DFT results

crystal  symmetry  case  functional  result
CuHfTiSb3  Pmm2  -  PBE  density of states within about 0.2 eV of the Fermi energy 0.647 states/eV per atom
lutetium disilicide (LuSi₂)  P6/mmm  (0001) biaxial strain, ε = +1.5%  PBE  density of states within about 0.2 eV of the Fermi energy 0.515 states/eV per atom; ⟨vF⟩ 7.142 10⁵ m/s; strain energy 4.238 meV/atom; mean in-plane stress (negative in compression) 2.800 GPa